{"formula": "the aqueous cleavage of the Al-O bond of AlCl2(H2O)-OAl(OH)2(H2O) (a cluster model of Al2O3) by water", "case": "3 further explicit waters, in pure water, hydrolysis", "xc": "PBE0-D3(BJ)/SMD//B3LYP-D4", "remark": "this method missed its lab check; the metal has fewer neighbors than in many solids, so may react far more easily than its film; the metal may hold too few waters; ωB97M-V's barriers on metals are below measured ones; forms with a further bridge, which can be much lower, were left out", "Gibbs energy barrier at 25 °C (largest rise from the reactants or any minimum reached first) [kJ/mol]": 53.8, "log10 of the Eyring rate per bond in s⁻¹ (25 °C, in pure water)": 3.4}
{"formula": "the aqueous cleavage of the Ge-O bond of Ge(OH)F2-OSiH3 (a cluster model of SiGe's oxide) by water", "case": "3 further explicit waters, in pure water, a second alternative to the lowest path found, associative path", "xc": "LC-ωPBE-D3(BJ)/SMD//B3LYP-D4", "remark": "this method missed its lab check; rough, as a constrained structure stands in for a saddle", "Gibbs energy barrier at 25 °C (largest rise from the reactants or any minimum reached first) [kJ/mol]": 33.5}
{"formula": "wet-etch step in which HF in water breaks the Ge-Si bond of the SiGe cluster model Ge(SiH3)(OH)2-SiH3", "case": "microsolvated by 2 extra waters, 1 mol/L etchant, direct reaction without forming an adduct, not the most favorable path found", "xc": "ωB97M-V/SMD//B3LYP-D4", "remark": "this method missed its lab check; ωB97M-V's barriers for Ge and SiGe are far above those from measured etch rates", "Gibbs energy barrier at 25 °C (largest rise from the reactants or any minimum reached first) [kJ/mol]": 159.9}
{"formula": "the aqueous cleavage of the Ga-O bond of GaF2(H2O)-OGa(OH)2(H2O) (a cluster model of Ga2O3) by H3PO4", "case": "3 further explicit waters, etchant at 1 mol/L, an alternative to the lowest path found, a path on which the metal first binds the new group", "xc": "PBE0-D3(BJ)/SMD//B3LYP-D4", "remark": "this method missed its lab check; the metal has fewer neighbors than in many solids, so may react far more easily than its film; the metal may hold too few waters; ωB97M-V's barriers on metals are below measured ones; forms with a further bridge, which can be much lower, were left out", "Gibbs energy barrier at 25 °C (largest rise from the reactants or any minimum reached first) [kJ/mol]": 35.8}
{"formula": "Ge-Si bond breaking by OH⁻(aq) in SiGe modeled as a Ge(OH)F2-SiH3 cluster", "case": "3 additional explicit water molecules, 1 M etchant, associative mechanism", "xc": "ωB97M-V/C-PCM//B3LYP-D4", "remark": "this method missed its lab check; ωB97M-V's barriers for Ge and SiGe are far above those from measured etch rates", "Gibbs energy barrier at 25 °C (largest rise from the reactants or any minimum reached first) [kJ/mol]": 145.5, "log10 of the Eyring rate per bond in s⁻¹ (25 °C, 1 mol/L of etchant)": -12.7}
{"formula": "H3O⁺-promoted hydrolysis of the Si–H bond of SiF3-H in aqueous acid", "case": "3 additional explicit water molecules, 1 M etchant, associative mechanism", "xc": "ωB97M-V/C-PCM//B3LYP-D4", "remark": "this method missed its lab check; probably too high, as the hydronium must stay beside the bond", "Gibbs energy barrier at 25 °C (largest rise from the reactants or any minimum reached first) [kJ/mol]": 117.1, "log10 of the Eyring rate per bond in s⁻¹ (25 °C, 1 mol/L of etchant)": -7.7}
{"formula": "the aqueous cleavage of the B-O bond of B(OH)2-OSi(OH)3 (a cluster model of borosilicate glass) by water", "case": "4 further explicit waters, in pure water, associative path", "xc": "LC-ωPBE-D3(BJ)/SMD//B3LYP-D4", "remark": "this method missed its lab check", "Gibbs energy barrier at 25 °C (largest rise from the reactants or any minimum reached first) [kJ/mol]": 52.1, "log10 of the Eyring rate per bond in s⁻¹ (25 °C, in pure water)": 3.7}
{"formula": "Si-N bond breaking in silicon nitride (modeled by the cluster Si(NH2)F2-NHSiH3) by an aqueous etchant of HF plus HCl", "case": "1 M pre-complexed etchant, +3 explicit H2O, associative route", "xc": "LC-ωPBE-D3(BJ)/SMD//B3LYP-D4", "remark": "this method missed its lab check; probably overstates the barrier, as another protonated group would leave first; ωB97M-V's Si-N barriers are far below those from measured etch rates", "Gibbs energy barrier at 25 °C (largest rise from the reactants or any minimum reached first) [kJ/mol]": 63.4, "log10 of the Eyring rate per bond in s⁻¹ (25 °C, 1 mol/L of preassociated etchant)": 1.7}
{"formula": "aqueous cleavage of the Si-O bond of Si(OH)3-OC2H5 (a cluster model of deposited SiO2) by HF with H3O⁺", "case": "1 M pre-complexed etchant, +3 explicit H2O, associative route", "xc": "ωB97M-V/C-PCM//B3LYP-D4", "remark": "this method missed its lab check", "Gibbs energy barrier at 25 °C (largest rise from the reactants or any minimum reached first) [kJ/mol]": 65.2, "log10 of the Eyring rate per bond in s⁻¹ (25 °C, 1 mol/L of preassociated etchant)": 1.4}
{"formula": "Ge–Ge oxidation by H2SO5(aq) in the GeH(OH)2-GeH3 cluster model of Ge", "case": "3 further explicit H2O molecules, [etchant] 1 M, preassociated, alternative path, multistep oxidation pathway", "xc": "ωB97M-V/SMD//B3LYP-D4", "remark": "this method missed its lab check; probably too high, as this functional overestimates saddles with a long O-O bond; ωB97M-V's barriers for Ge and SiGe are far above those from measured etch rates", "Gibbs energy barrier at 25 °C (largest rise from the reactants or any minimum reached first) [kJ/mol]": 100.0}
{"formula": "oxidation of the Si–Ge bond in the SiGe cluster model SiH(GeH3)(OH)-GeH3 by H2SO5 in aqueous solution", "case": "nonconcerted oxidation, 3 additional explicit H₂O, 1 M preformed etchant complex", "xc": "ωB97M-V/SMD//B3LYP-D4", "remark": "this method missed its lab check; probably too high, as this functional overestimates saddles with a long O-O bond; ωB97M-V's barriers for Ge and SiGe are far above those from measured etch rates", "Gibbs energy barrier at 25 °C (largest rise from the reactants or any minimum reached first) [kJ/mol]": 93.2, "log10 of the Eyring rate per bond in s⁻¹ (25 °C, 1 mol/L of preassociated etchant)": -3.5}
{"formula": "HF-assisted aqueous H2O2 oxidation of Si-H in the SiH(SiH3)2-H model cluster of silicon", "case": "3 additional explicit water molecules, 1 M preassociated etchant, single-step oxidation", "xc": "ωB97M-V/SMD//B3LYP-D4", "remark": "this method missed its lab check", "Gibbs energy barrier at 25 °C (largest rise from the reactants or any minimum reached first) [kJ/mol]": 145.7, "log10 of the Eyring rate per bond in s⁻¹ (25 °C, 1 mol/L of preassociated etchant)": -12.7}
{"formula": "aqueous oxidation of the Si-H bond of SiH2(GeH3)-H (a SiGe cluster model) by peracetic acid with HF", "case": "nonconcerted oxidation, 3 additional explicit H₂O, 1 M preformed etchant complex", "xc": "ωB97M-V/C-PCM//B3LYP-D4", "remark": "this method missed its lab check", "Gibbs energy barrier at 25 °C (largest rise from the reactants or any minimum reached first) [kJ/mol]": 146.8, "log10 of the Eyring rate per bond in s⁻¹ (25 °C, 1 mol/L of preassociated etchant)": -12.9}
{"formula": "aqueous cleavage of the Ti-N bond of Ti(OOH)(OH)2-NHTi(OH)3 (a cluster model of titanium nitride in peroxide) by F⁻", "case": "3 additional explicit water molecules, 1 M etchant, pathway in which the metal first binds the incoming group", "xc": "r2SCAN-D4/SMD//B3LYP-D4", "remark": "this method missed its lab check; the metal has fewer neighbors than in many solids, so may react far more easily than its film; the metal may hold too few waters; ωB97M-V's barriers on metals are below measured ones; forms with a further bridge, which can be much lower, were left out", "Gibbs energy barrier at 25 °C (largest rise from the reactants or any minimum reached first) [kJ/mol]": 19.8, "log10 of the Eyring rate per bond in s⁻¹ (25 °C, 1 mol/L of etchant)": 9.3}
{"formula": "the aqueous oxidation of the Si-H bond of SiH(SiH3)F-H (a cluster model of silicon) by HO2⁻", "case": "3 further explicit waters, etchant at 1 mol/L, multistep oxidation", "xc": "r2SCAN-D4/SMD//B3LYP-D4", "remark": "this method missed its lab check", "Gibbs energy barrier at 25 °C (largest rise from the reactants or any minimum reached first) [kJ/mol]": 18.2, "log10 of the Eyring rate per bond in s⁻¹ (25 °C, 1 mol/L of etchant)": 9.6}
{"formula": "the aqueous cleavage of the In-N bond of InF2(H2O)-NHIn(OH)2(H2O) (a cluster model of InN) by HCl", "case": "3 further explicit waters, etchant at 1 mol/L, its parts already together, a path on which the metal first binds the new group", "xc": "ωB97M-V/C-PCM//B3LYP-D4", "remark": "this method missed its lab check; the metal has fewer neighbors than in many solids, so may react far more easily than its film; the metal may hold too few waters; ωB97M-V's barriers on metals are below measured ones; forms with a further bridge, which can be much lower, were left out", "Gibbs energy barrier at 25 °C (largest rise from the reactants or any minimum reached first) [kJ/mol]": 80.3, "log10 of the Eyring rate per bond in s⁻¹ (25 °C, 1 mol/L of preassociated etchant)": -1.3}
{"formula": "Si-N cleavage reaction in silicon nitride wet etching by aqueous H2F3⁻ (model cluster Si(NH2)(OH)2-NH2)", "case": "3 additional explicit water molecules, 1 M etchant, associative mechanism", "xc": "ωB97M-V/SMD//B3LYP-D4", "remark": "this method missed its lab check; ωB97M-V's Si-N barriers are far below those from measured etch rates", "Gibbs energy barrier at 25 °C (largest rise from the reactants or any minimum reached first) [kJ/mol]": 32.9, "log10 of the Eyring rate per bond in s⁻¹ (25 °C, 1 mol/L of etchant)": 7.0, "log10 of the second-order Eyring rate constant per bond in L mol⁻¹ s⁻¹ (25 °C, dilute limit)": 9.7}
{"formula": "aqueous cleavage of the Ge-S bond of Ge(OH)3-SGeH3 (a cluster model of sulfur-passivated germanium) by HF", "case": "3 additional explicit water molecules, 1 M etchant, associative mechanism", "xc": "ωB97M-V/C-PCM//B3LYP-D4", "remark": "this method missed its lab check", "Gibbs energy barrier at 25 °C (largest rise from the reactants or any minimum reached first) [kJ/mol]": 63.6, "log10 of the Eyring rate per bond in s⁻¹ (25 °C, 1 mol/L of etchant)": 1.6}
{"formula": "NH3-assisted hydrolysis of the Si–C bond in Si(OSiH3)(OH)2-CH3 (a low-k organosilicate cluster model) in aqueous solution", "case": "3 additional explicit water molecules, 1 M etchant, associative mechanism", "xc": "ωB97M-V/SMD//B3LYP-D4", "remark": "this method missed its lab check", "Gibbs energy barrier at 25 °C (largest rise from the reactants or any minimum reached first) [kJ/mol]": 153.6, "log10 of the Eyring rate per bond in s⁻¹ (25 °C, 1 mol/L of etchant)": -14.1, "log10 of the second-order Eyring rate constant per bond in L mol⁻¹ s⁻¹ (25 °C, dilute limit)": -14.1}
{"formula": "acid hydrolysis reaction of SiF3-OAl(OH)2(H2O) with H3O⁺ (aqueous Si–O cleavage, Al silicate cluster model)", "case": "3 additional explicit water molecules, 1 M etchant, associative mechanism", "xc": "ωB97M-V/SMD//B3LYP-D4", "remark": "this method missed its lab check; the metal has fewer neighbors than in many solids, so may react far more easily than its film; the metal may hold too few waters; forms with a further bridge, which can be much lower, were left out", "Gibbs energy barrier at 25 °C (largest rise from the reactants or any minimum reached first) [kJ/mol]": 41.8, "log10 of the Eyring rate per bond in s⁻¹ (25 °C, 1 mol/L of etchant)": 5.5}
{"formula": "aqueous cleavage of the In-O bond of In(OH)2(H2O)-OSn(OH)3 (a cluster model of an oxide of In, Ga, Zn or Sn, such as IGZO or ITO) by water", "case": "extra explicit H2O: 3, medium: pure water, reaction: hydrolysis", "xc": "ωB97M-V/SMD//B3LYP-D4", "remark": "this method missed its lab check; the metal has fewer neighbors than in many solids, so may react far more easily than its film; the metal may hold too few waters; ωB97M-V's barriers on metals are below measured ones; forms with a further bridge, which can be much lower, were left out", "Gibbs energy barrier at 25 °C (largest rise from the reactants or any minimum reached first) [kJ/mol]": 48.4, "log10 of the Eyring rate per bond in s⁻¹ (25 °C, in pure water)": 4.3}
{"formula": "the aqueous cleavage of the Si-N bond of Si(NH2)F2-N(SiH3)2 (a cluster model of silicon nitride) by water (helped by NH3)", "case": "3 further explicit waters, etchant at 1 mol/L, an alternative to the lowest path found, associative path", "xc": "PBE0-D3(BJ)/SMD//B3LYP-D4", "remark": "this method missed its lab check; ωB97M-V's Si-N barriers are far below those from measured etch rates", "Gibbs energy barrier at 25 °C (largest rise from the reactants or any minimum reached first) [kJ/mol]": 37.0}
{"formula": "Si-N bond breaking by H2O (H2SO4-assisted, aqueous, Si3N4 cluster model Si(OH)3-NHSiH3)", "case": "1 M pre-complexed etchant, +3 explicit H2O, associative route", "xc": "r2SCAN-D4/SMD//B3LYP-D4", "remark": "this method missed its lab check; ωB97M-V's Si-N barriers are far below those from measured etch rates", "Gibbs energy barrier at 25 °C (largest rise from the reactants or any minimum reached first) [kJ/mol]": 20.5, "log10 of the Eyring rate per bond in s⁻¹ (25 °C, 1 mol/L of preassociated etchant)": 9.2}
{"formula": "Si-N cleavage reaction in silicon nitride wet etching by aqueous H2PO4⁻ (model cluster Si(NHSiH3)(NH2)2-NH2)", "case": "3 additional explicit water molecules, 1 M etchant, associative mechanism", "xc": "LC-ωPBE-D3(BJ)/SMD//B3LYP-D4", "remark": "this method missed its lab check; ωB97M-V's Si-N barriers are far below those from measured etch rates", "Gibbs energy barrier at 25 °C (largest rise from the reactants or any minimum reached first) [kJ/mol]": 23.1, "log10 of the Eyring rate per bond in s⁻¹ (25 °C, 1 mol/L of etchant)": 8.7}
{"formula": "NH3-assisted hydrolysis of the Si–C bond in Si(OSiH3)2(OH)-CH3 (a low-k organosilicate cluster model) in aqueous solution", "case": "3 additional explicit water molecules, 1 M etchant, associative mechanism", "xc": "PBE0-D3(BJ)/SMD//B3LYP-D4", "remark": "this method missed its lab check", "Gibbs energy barrier at 25 °C (largest rise from the reactants or any minimum reached first) [kJ/mol]": 159.2, "log10 of the Eyring rate per bond in s⁻¹ (25 °C, 1 mol/L of etchant)": -15.1}
{"formula": "aqueous reaction in which F⁻ breaks the Ge-Ge bond of the Ge model cluster Ge(GeH3)(OH)2-GeH3", "case": "microsolvated by 4 extra waters, 1 mol/L etchant, direct reaction without forming an adduct, not the most favorable path found", "xc": "LC-ωPBE-D3(BJ)/SMD//B3LYP-D4", "remark": "this method missed its lab check; ωB97M-V's barriers for Ge and SiGe are far above those from measured etch rates", "Gibbs energy barrier at 25 °C (largest rise from the reactants or any minimum reached first) [kJ/mol]": 126.5}
{"formula": "the aqueous cleavage of the Si-O bond of Si(OH)3-OH by F⁻", "case": "4 further explicit waters, etchant at 1 mol/L, an alternative to the lowest path found, associative path", "xc": "LC-ωPBE-D3(BJ)/SMD//B3LYP-D4", "remark": "this method missed its lab check", "Gibbs energy barrier at 25 °C (largest rise from the reactants or any minimum reached first) [kJ/mol]": 77.7}
{"formula": "reaction of aqueous OH⁻ with Si(SiH3)3-Br (a cluster model of Si after halogen etching) that breaks the Si-Br bond", "case": "1 additional explicit water molecule(s), etchant 1 mol/L, direct mechanism without adduct", "xc": "LC-ωPBE-D3(BJ)/SMD//B3LYP-D4", "remark": "this method missed its lab check; rough, as its top isn't a saddle; with so few waters the barrier may be far off", "Gibbs energy barrier at 25 °C (largest rise from the reactants or any minimum reached first) [kJ/mol]": 33.0, "log10 of the Eyring rate per bond in s⁻¹ (25 °C, 1 mol/L of etchant)": 7.0}
{"formula": "the aqueous cleavage of the Si-H bond of Si-H at a corner of a ten-atom cage cut from silicon and capped with H, as on a (111) face (a cluster model of silicon) by HF with H3O⁺", "case": "3 further explicit waters, etchant at 1 mol/L, its parts already together, direct path with no adduct", "xc": "ωB97M-V/SMD//B3LYP-D4", "remark": "this method missed its lab check", "Gibbs energy barrier at 25 °C (largest rise from the reactants or any minimum reached first) [kJ/mol]": 143.0, "log10 of the Eyring rate per bond in s⁻¹ (25 °C, 1 mol/L of preassociated etchant)": -12.3}
{"formula": "SiH(GeH3)2–GeH3 + H2O (aqueous Si–Ge cleavage assisted by NH3, SiGe cluster model)", "case": "3 additional explicit water molecules, 1 M etchant, associative pathway, not the lowest path found", "xc": "r2SCAN-D4/SMD//B3LYP-D4", "remark": "this method missed its lab check; rough, as a constrained structure stands in for a saddle; a structure keeps a stray imaginary mode; ωB97M-V's barriers for Ge and SiGe are far above those from measured etch rates", "Gibbs energy barrier at 25 °C (largest rise from the reactants or any minimum reached first) [kJ/mol]": 87.3}
{"formula": "reaction in water in which H2O2 oxidizes the Si–H bond of Si(SiH3)3–H (a molecular model of silicon)", "case": "microsolvated by 6 additional waters, 1 mol/L etchant, concerted oxidation", "xc": "LC-ωPBE-D3(BJ)/SMD//B3LYP-D4", "remark": "this method missed its lab check", "Gibbs energy barrier at 25 °C (largest rise from the reactants or any minimum reached first) [kJ/mol]": 167.2, "log10 of the Eyring rate per bond in s⁻¹ (25 °C, 1 mol/L of etchant)": -16.5}
{"formula": "Hf–O bond-breaking reaction of the HfO2 model cluster Hf(OH)3-OHf(OH)3 with HO2⁻ (O–O bond retained) in water", "case": "3 additional explicit water molecules, 1 M etchant, pathway in which the metal first binds the incoming group", "xc": "r2SCAN-D4/SMD//B3LYP-D4", "remark": "this method missed its lab check; the metal has fewer neighbors than in many solids, so may react far more easily than its film; the metal may hold too few waters; ωB97M-V's barriers on metals are below measured ones; forms with a further bridge, which can be much lower, were left out", "Gibbs energy barrier at 25 °C (largest rise from the reactants or any minimum reached first) [kJ/mol]": 40.8, "log10 of the Eyring rate per bond in s⁻¹ (25 °C, 1 mol/L of etchant)": 5.6}